Computed values

| formula | symmetry | case | functional | remark | result |
|---|---|---|---|---|---|
| clean TiN(100) surface | - | C atom (in C9H24HfN3; bonded to 2 H, N and C; one of 3 alike) of the adsorbed product of the step Hf(NEtMe)4 → Hf(NEtMe)3* + NEtMe*, coverage 0.86 × 10¹⁴ cm⁻² | r2SCAN ΔSCF on r2SCAN+rVV10 geometries | not checked against measurements; the product may have lower forms | initial-state part of the C 1s shift (relative to C bonded to 2 H, N and C in gaseous Hf(NEtMe)4, after adding the adsorbate-free surface's work function) 0.82 eV |
| bcc Mo(110) / about 10 Å of melt-quenched TaN / fcc Cu(111) junction | - | mean of 3 small samples, listed from the bottom up, matched at 11:14 surface cells, strained by up to 1.7%, each crystal's close-packed rows turned from the last one's by 4° | r2SCAN | this method missed its lab check; a learned potential made the glass | rigid W_sep at the weakest rigid cut 3.00 J m-2; relaxed work of separation at the weakest unrelaxed cut 2.82 J m-2 |
| elementary step SiIOCH3* + * → CH3O* + SiI* on Si-terminated NbSi2(10-12) | - | - | rev-vdW-DF2 | the barrier may be too low, as DFT didn't follow the whole path | TS O···Si distance (bond cleavage) 2.05 Å; rigid-slab imaginary frequency at the first-order saddle point, given as a positive number 20 1/cm; net adsorbate charge at the transition state from Bader analysis -0.72 e; ZPVE correction to the forward barrier height -0.03 eV |
| Ni2Al3 | P-3m1 | Si interstitial | r2SCAN | - | relaxation volume V_rel calculated with a supercell of 180 lattice sites 6.5 Å3; nearest defect atom–Ni distance 2.47 Å |
| the gas-phase abstraction Rh(MeCp)(chd) + H → Rh(cyclo[C(CH2)CHCHCHCH])(chd) + H2 | - | chd: 1,3-cyclohexadiene | transition-state theory with Eckart tunneling on PBE0-D3(BJ)//ωB97X-D3(BJ) | not checked against measurements | log10 of the high-pressure-limit rate constant (cm³ molecule⁻¹ s⁻¹) at 100 °C -13.0; log10 of the high-pressure-limit rate constant (cm³ molecule⁻¹ s⁻¹) at 200 °C -12.7; log10 of the high-pressure-limit rate constant (cm³ molecule⁻¹ s⁻¹) at 300 °C -12.4; log10 of the high-pressure-limit rate constant (cm³ molecule⁻¹ s⁻¹) at 400 °C -12.2 |
| RP-type layered perovskite Sr2TiO4 | - | (001)-oriented film under +2% biaxial strain, space group I4/mmm | LDA | not checked against measurements | strain energy relative to the unstrained cell 64.9 meV per formula unit; average biaxial stress (+ tensile, − compressive) 5.4 GPa |
| IrSi | Pnma | O interstitial, additional low-energy O_i geometry, neighbours Si ×2 and Ir ×1, nearest pristine-lattice Si site at 1.39 Å | PBEsol on rescaled r2SCAN geometries | not checked against measurements | ΔE without ZPE vs. the lowest-energy r2SCAN site (O next to 1 Si and 3 Ir) -0.14 eV |
| outward hopping of atomic O at the Cu(110) facet | - | 1.8 O atoms/nm², from the lowest-energy site at a depth of 2.15–4.3 Å to the lowest-energy site within 2.15 Å below the surface | BEEF-vdW on rescaled rev-vdW-DF2 geometries | - | overall barrier height excluding zero-point energy 0.35 eV |
| gaseous SnMe3(dmae)⁻ | - | doublet, anion of: (2-dimethylaminoethoxo)trimethyltin | ωB97X-D3(BJ) | the ion is at best metastable | smallest tin–carbon internuclear separation (central atom to ligand) 2.173 Å; longest Sn–C distance from the central atom to a ligand 2.278 Å; Sn-O internuclear distance 2.173 Å; Sn-N internuclear distance 5.598 Å; smallest angle between two Sn–C bonds at the same Sn atom 96 deg; largest C–Sn–C bond angle 103 deg |
| reaction Ru(dmbd)* → Ru(CH3C(CH)C(CH2)CH3)* + H* on Ru(10-15) | - | dmbd: 2,3-dimethylbutadiene | harmonic transition-state theory on rev-vdW-DF2 | this method missed its lab check on barriers | log10 of the rate constant of the forward reaction in s⁻¹ at 200 °C 7.5; log10 of the rate constant of the forward reaction in s⁻¹ at 300 °C 8.6; log10 of the rate constant of the forward reaction in s⁻¹ at 400 °C 9.3; lg(k_rev/s⁻¹) at 300 °C, site-normalised, unit coverages 6.4 |
| SiHCl3* ⟶ SiHCl2* + Cl* at the Si-terminated (011) facet of RhSi (MnP structure type, lattice constants b < a < c) | - | - | optB88-vdW//rev-vdW-DF2 | the same calculation in rev-vdW-DF2 missed its lab check; the path may rise further; only an estimate, as no saddle converged | intrinsic activation energy of the surface step, from the adsorbed reactant 0.19 eV; E_a,app (from the gas-phase reactant) -0.39 eV |
| low-density non-crystalline InGaZnO4 (mass density 5.24 g/cm³) | - | In atom (bonded to 6 O; 3.39 Å from the defect) at an O vacancy holding one H (charge -1; as H on metal; the missing O was bonded to 2 Ga and 1 Zn; nearest metals Ga at 1.4 Å, Ga at 1.4 Å, Zn at 1.9 Å, Ga at 3.8 Å and In at 3.8 Å) | LAK on r2SCAN geometries | such values missed their lab check, which had only other elements; a learned potential made the glass; metals trap two of the electrons, and in HSE06 such forms are almost never as stable as charge +1 | ¹¹⁵In NMR quadrupolar coupling parameter C_Q -128 MHz |